Simulation summary

Q: What does DFT (r2SCAN) give for the neutral H interstitial in orthorhombic F7FrTl2 (No. 65) (supercell of 30 atoms)?
A: The total magnetization of the cell is 1 μB.